r2SCAN+rVV10 gives C11H10Cu2I2N2S [P-1] a gap slope with pressure of -11.3 meV/GPa, a calculated gap slope with log volume of 0.17 eV, a calculated least direct gap slope with log volume of 0.12 eV and a hydrostatic bulk modulus of 15.3 GPa. r2SCAN meta-GGA predicts that Cs2NaTlF6 [Fm-3m] has a gap slope with pressure of 51.0 meV/GPa, a calculated gap slope with log volume of -2.01 eV, a calculated least direct gap slope with log volume of -2.01 eV and a hydrostatic bulk modulus of 39.4 GPa. r2SCAN meta-GGA gives Ag5F7 [P-1] a gap slope with pressure of -2.8 meV/GPa, a calculated gap slope with log volume of 0.17 eV, a calculated least direct gap slope with log volume of -0.15 eV, a log moment slope with log volume of -0.07 and a hydrostatic bulk modulus of 61.5 GPa. r2SCAN+U gives MnOF [R-3m] a gap slope with pressure of -2.7 meV/GPa, a calculated gap slope with log volume of 0.39 eV, a calculated least direct gap slope with log volume of 0.41 eV, a log moment slope with log volume of 0.24 and a hydrostatic bulk modulus of 146 GPa. r2SCAN meta-GGA gives RbGa3(SeO3)2F6 [P63mc] a gap slope with pressure of -14.9 meV/GPa, a calculated gap slope with log volume of 0.50 eV, a calculated least direct gap slope with log volume of -1.08 eV and a hydrostatic bulk modulus of 33.8 GPa. r2SCAN meta-GGA predicts that EuCuSF [P4/nmm] has a gap slope with pressure of 37.3 meV/GPa, a calculated gap slope with log volume of -2.86 eV, a calculated least direct gap slope with log volume of -2.89 eV, a log moment slope with log volume of 0.02 and a hydrostatic bulk modulus of 76.6 GPa. r2SCAN+U+rVV10 predicts that C4H6MnO5 [Pna21] has a gap slope with pressure of -136 meV/GPa, a calculated gap slope with log volume of 4.21 eV, a calculated least direct gap slope with log volume of 4.36 eV, a log moment slope with log volume of 0.03 and a hydrostatic bulk modulus of 31.0 GPa. r2SCAN meta-GGA gives Pb2TeO5 [C2/c] a gap slope with pressure of 2.8 meV/GPa, a calculated gap slope with log volume of -0.22 eV, a calculated least direct gap slope with log volume of -0.23 eV and a hydrostatic bulk modulus of 78.1 GPa. r2SCAN meta-GGA gives Sr3Al3N5 [P-1] a gap slope with pressure of 47.4 meV/GPa, a calculated gap slope with log volume of -5.31 eV, a calculated least direct gap slope with log volume of -5.73 eV and a hydrostatic bulk modulus of 112 GPa. r2SCAN+U+rVV10 predicts that MnBr2·2H2O [C2/m] has a gap slope with pressure of 80.4 meV/GPa, a calculated gap slope with log volume of -1.62 eV, a calculated least direct gap slope with log volume of -1.72 eV, a log moment slope with log volume of 0.03 and a hydrostatic bulk modulus of 20.2 GPa. r2SCAN+U gives SrMnSeO6 [P312] a gap slope with pressure of 14.4 meV/GPa, a calculated gap slope with log volume of -1.61 eV, a calculated least direct gap slope with log volume of -1.64 eV, a log moment slope with log volume of 0.29 and a hydrostatic bulk modulus of 112 GPa. r2SCAN+rVV10 gives C8H12Cu2O8P2 [P21/c] a gap slope with pressure of 14.2 meV/GPa, a calculated gap slope with log volume of -0.43 eV, a calculated least direct gap slope with log volume of -0.16 eV, a log moment slope with log volume of 0.01 and a hydrostatic bulk modulus of 30.3 GPa. r2SCAN meta-GGA predicts that SrS3O9 [P21] has a gap slope with pressure of 71.8 meV/GPa, a calculated gap slope with log volume of -1.92 eV, a calculated least direct gap slope with log volume of -2.10 eV and a hydrostatic bulk modulus of 26.8 GPa. r2SCAN meta-GGA gives KPN2 [I-42d] a gap slope with pressure of 10.7 meV/GPa, a calculated gap slope with log volume of -1.64 eV, a calculated least direct gap slope with log volume of -1.64 eV and a hydrostatic bulk modulus of 153 GPa. r2SCAN meta-GGA predicts that RuSbO4 [I4_1md] has a gap slope with pressure of 18.4 meV/GPa, a calculated gap slope with log volume of -4.16 eV, a calculated least direct gap slope with log volume of 0.28 eV, a log moment slope with log volume of 0.56 and a hydrostatic bulk modulus of 226 GPa. r2SCAN+rVV10 gives K2CdSb(SH)S3 [P-1] a gap slope with pressure of -69.2 meV/GPa, a calculated gap slope with log volume of 1.57 eV, a calculated least direct gap slope with log volume of 1.51 eV and a hydrostatic bulk modulus of 22.8 GPa. r2SCAN meta-GGA gives potassium cyanamide (K2CN2) [C2/m] a gap slope with pressure of 158 meV/GPa, a calculated gap slope with log volume of -5.36 eV, a calculated least direct gap slope with log volume of -5.36 eV and a hydrostatic bulk modulus of 33.9 GPa. r2SCAN+rVV10 predicts that CsRbSiTeS2 [C2/m] has a gap slope with pressure of -43.3 meV/GPa, a calculated gap slope with log volume of 0.69 eV, a calculated least direct gap slope with log volume of 0.87 eV and a hydrostatic bulk modulus of 15.9 GPa. r2SCAN+rVV10 gives C13H14N2O3S [P-1] a gap slope with pressure of -144 meV/GPa, a calculated gap slope with log volume of 1.88 eV, a calculated least direct gap slope with log volume of 1.74 eV and a hydrostatic bulk modulus of 13.0 GPa. r2SCAN+rVV10 predicts that Cs3SbO4 [Pnma] has a gap slope with pressure of 78.9 meV/GPa, a calculated gap slope with log volume of -2.48 eV, a calculated least direct gap slope with log volume of -2.48 eV and a hydrostatic bulk modulus of 31.4 GPa. r2SCAN+rVV10 predicts that CdIn2SiAs4 [I-42m] has a gap slope with pressure of 97.1 meV/GPa, a calculated gap slope with log volume of -6.31 eV, a calculated least direct gap slope with log volume of -6.31 eV and a hydrostatic bulk modulus of 64.9 GPa. r2SCAN meta-GGA predicts that Bi4MgO9 [P2/c] has a gap slope with pressure of 10.2 meV/GPa, a calculated gap slope with log volume of -0.92 eV and a hydrostatic bulk modulus of 89.5 GPa. r2SCAN+rVV10 predicts that Ca3SnSe4 [P4/mmm] has a gap slope with pressure of -54.5 meV/GPa, a calculated gap slope with log volume of 2.96 eV, a calculated least direct gap slope with log volume of 2.97 eV and a hydrostatic bulk modulus of 54.3 GPa. r2SCAN meta-GGA predicts that YScOSe2 [P4/nmm] has a gap slope with pressure of -42.4 meV/GPa, a calculated gap slope with log volume of 3.28 eV, a calculated least direct gap slope with log volume of 4.23 eV and a hydrostatic bulk modulus of 77.4 GPa. r2SCAN meta-GGA predicts that Ba3YB9O18 [P6_3/m] has a gap slope with pressure of 81.0 meV/GPa, a calculated gap slope with log volume of -3.97 eV and a hydrostatic bulk modulus of 49.0 GPa. r2SCAN+rVV10 predicts that C24H27N3O8SZn [P1] has a gap slope with pressure of 23.8 meV/GPa, a calculated gap slope with log volume of -0.35 eV, a calculated least direct gap slope with log volume of -0.57 eV and a hydrostatic bulk modulus of 14.9 GPa. r2SCAN meta-GGA predicts that BiGa2Al(BO3)4 [C2] has a gap slope with pressure of 26.7 meV/GPa, a calculated gap slope with log volume of -4.93 eV, a calculated least direct gap slope with log volume of -4.64 eV and a hydrostatic bulk modulus of 185 GPa. r2SCAN+U+rVV10 predicts that FeC2O4·2H2O [C2/c] has a gap slope with pressure of -78.4 meV/GPa, a calculated gap slope with log volume of 1.59 eV, a calculated least direct gap slope with log volume of 1.59 eV, a log moment slope with log volume of 0.01 and a hydrostatic bulk modulus of 20.3 GPa. r2SCAN+rVV10 gives C14H11NO2 [P-1] a gap slope with pressure of -98.0 meV/GPa, a calculated gap slope with log volume of 1.30 eV, a calculated least direct gap slope with log volume of 1.42 eV and a hydrostatic bulk modulus of 13.3 GPa. r2SCAN meta-GGA predicts that europium hydride bromide (EuHBr) [P4/nmm] has a gap slope with pressure of -63.0 meV/GPa, a calculated gap slope with log volume of 2.26 eV, a calculated least direct gap slope with log volume of 1.98 eV, a log moment slope with log volume of 0.00 and a hydrostatic bulk modulus of 35.9 GPa. r2SCAN+rVV10 gives K2Nb3Cl9 [C2/m] a gap slope with pressure of -29.5 meV/GPa, a calculated gap slope with log volume of 0.56 eV, a calculated least direct gap slope with log volume of 0.37 eV and a hydrostatic bulk modulus of 19.1 GPa. r2SCAN+rVV10 gives C12H14CuN4O4 [Fdd2] a gap slope with pressure of 3.2 meV/GPa, a calculated gap slope with log volume of -0.04 eV, a calculated least direct gap slope with log volume of -0.11 eV and a hydrostatic bulk modulus of 11.5 GPa.